First-principles data

AM05 gives Lu2SSe2 [Immm] (+2% axial strain in the [001] direction) a hole mass (harmonic mean over directions) of 0.333 m_e. LDA+U predicts that AuCuBa4As2 [P4/mmm] (remark: doubtful: the gap is so narrow that the bands may be inverted) has a hole mass (harmonic mean over directions) of 0.164 m_e. AM05 gives SnTi2Pb3O9 [Cm] a hole mass (harmonic mean over directions) of 0.643 m_e. r2SCAN+D3(BJ) predicts that AgCN [R3m] has a hole mass (harmonic mean over directions) of 1.363 m_e, an elastic constant C11 of 21.15 GPa, an elastic constant C12 of 9.29 GPa, an elastic constant C13 of 18.56 GPa and an elastic constant C33 of 428.1 GPa. GFN1-xTB (tight binding) gives anatase TiO2 [I41/amd] (+2.25% shear strain between [001] and [100]) (remark: doubtful) a hole mass (harmonic mean over directions) of 1.225 m_e. In the lab, unstrained TiO2 (anatase, I41/amd) shows a hole mass of 0.8 m_e (298 K). r2SCAN gives Ta2SrAs2O11 [Cm] (remark: doubtful) a hole mass (harmonic mean over directions) of 2.202 m_e. PBEsol gives Ac2HfN2S2 [I4/mmm] a hole mass (harmonic mean over directions) of 0.341 m_e, a shear modulus (Hill average) of 67.79 GPa, a Young's modulus (Hill average) of 170.4 GPa, an elastic constant C11 of 257.3 GPa and an elastic constant C12 of 102.2 GPa. PBEsol gives TlRb2Br3 [Immm] a hole mass (harmonic mean over directions) of 0.997 m_e, a shear modulus (Hill average) of 7.10 GPa, a Young's modulus (Hill average) of 18.57 GPa, a Poisson's ratio (Hill average) of 0.308 and a longitudinal speed of sound in a polycrystal of 2.402 km/s. BLYP gives PbTaNO2 [Imma] a hole mass (harmonic mean over directions) of 0.343 m_e. PBEsol predicts that HfLaNO2 [Pmma] (under 5 GPa) has a hole mass (harmonic mean over directions) of 0.572 m_e. HLE17 gives ZnTe [P6_422] (biaxial ε_∥ = -3.6%, (11-20) plane) a hole mass (harmonic mean over directions) of 0.181 m_e. In experiments on unstrained ZnTe (phase not stated), the hole mass is 0.6 m_e (300 K, zincblende and wurtzite not distinguished). GLLB-SC predicts that TlKO [C2/m] (+0.8% axial strain in the [100] direction) has a hole mass (harmonic mean over directions) of 1.814 m_e. PBEsol+D3 predicts that K2GeBr6 [I4/m] (remark: doubtful) has a hole mass (harmonic mean over directions) of 1.784 m_e. HLE17 gives B2 BaS (under 1.5 GPa) a hole mass (harmonic mean over directions) of 0.577 m_e. PBEsol gives In5BAlN7 [R3m] a hole mass (harmonic mean over directions) of 0.727 m_e. PBEsol predicts that InAl4As4Sb [R3m] (+1% biaxial strain in the (0001) plane) has a hole mass (harmonic mean over directions) of 0.206 m_e, an energy relative to the unstrained cell of 2.063 meV/atom and a mean in-plane stress, positive in tension of 1.312 GPa.